{"compound": "Nb6CN2", "space_group": "P312", "method": "HSE06", "formation energy [eV per atom]": -0.95}
{"compound": "Be1 I4 Zn1", "space_group": "I222, no. 23", "method": "r2SCAN+D3(BJ)", "formation energy [eV per atom]": -0.88}
{"compound": "Cd1 Mg1 O3 Zn1", "space_group": "P1, no. 1", "method": "LDA", "remark": "doubtful: it includes the strain energy of another functional's geometry", "formation energy [eV per atom]": -1.95}
{"compound": "Cs1 H1 Se1", "space_group": "P2_1/m, no. 11", "method": "r2SCAN", "formation energy [eV per atom]": -0.85, "expt.": "Cs1 H1 Se1 (Pm-3m): formation enthalpy -36.7 kcal/mol (298 K)"}
{"compound": "Ba1 Cs1 N3 O6", "space_group": "R3, no. 146", "method": "PBEsol", "formation energy [eV per atom]": -1.11}
{"compound": "Sr2CdO3", "space_group": "I4/mmm", "method": "PBEsol", "formation energy [eV per atom]": -2.21}
{"compound": "Ba3SrAg4S6", "space_group": "Cm", "method": "PBEsol", "formation energy [eV per atom]": -1.27}
{"compound": "Na2YAgI5Br", "space_group": "P1", "method": "r2SCAN", "formation energy [eV per atom]": -1.50}
{"compound": "Cd1 Ge2 Mg1 P4", "space_group": "I-4, no. 82", "method": "r2SCAN+rVV10", "formation energy [eV per atom]": -0.28}
{"compound": "Ba3 Be1 N2 O1", "space_group": "P4/mmm, no. 123", "method": "mBEEF", "formation energy [eV per atom]": -1.42}
{"compound": "Au2 Ge1 Mn1 S4", "space_group": "I-4, no. 82", "method": "PBEsol", "formation energy [eV per atom]": -0.19}
{"compound": "Cd1 Hg3 S6 Zn2", "space_group": "P3m1, no. 156", "method": "r2SCAN", "formation energy [eV per atom]": -0.55}
{"compound": "Au2 Si1", "space_group": "Fm-3m, no. 225", "method": "HSE06", "formation energy [eV per atom]": 0.09}
{"compound": "C2 Nb3 V1 Zn2", "space_group": "P3m1, no. 156", "method": "MS-B86bl", "remark": "doubtful: it includes the strain energy of another functional's geometry", "formation energy [eV per atom]": -0.38}
{"compound": "C1 N1 Nb1 V1", "space_group": "I4_1md, no. 109", "method": "SevenNet-l3i5 (machine-learned potential)", "formation energy [eV per atom]": -0.70}
{"compound": "Mn5Cu", "space_group": "Cmmm", "method": "r2SCAN", "remark": "doubtful: the cell isn't fully relaxed", "formation energy [eV per atom]": 0.20}
{"compound": "CuGaSn2O6", "space_group": "R3", "method": "HSE06", "formation energy [eV per atom]": -1.42}
{"compound": "Al4 As1 N3", "space_group": "Pmm2, no. 25", "method": "PET-MAD-S 1.6 (machine-learned potential)", "formation energy [eV per atom]": -1.11}
{"compound": "Pt5 Zn1", "space_group": "C2/m, no. 12", "method": "PBEsol", "formation energy [eV per atom]": -0.22}
{"compound": "In3AuBi4", "space_group": "I-42m", "method": "HSE06", "formation energy [eV per atom]": 0.07}
{"compound": "Be1 Hg4 Te5", "space_group": "I-4, no. 82", "method": "PBEsol+SOC", "remark": "doubtful: it includes the strain energy of another functional's geometry", "formation energy [eV per atom]": -0.18}
{"compound": "MgPtPdSn", "space_group": "Pmmm", "method": "PBEsol", "formation energy [eV per atom]": -0.65}
{"compound": "As6 In7 N1", "space_group": "R3, no. 146", "method": "PET-OMat-S (machine-learned potential)", "formation energy [eV per atom]": -0.15}
{"compound": "In2 Mg1 O6 Zn2", "space_group": "R3m, no. 160", "method": "HSE06", "formation energy [eV per atom]": -1.73}